crystal & space group & method & calculated Eg [eV] & observed \\
\hline
rhombohedral niobium(IV) sulfide (NbS2) & R3m & r²SCAN+rVV10 & 0.00 & NbS2 (2H, P63/mmc): band gap = 0 eV (a metal, no gap) \\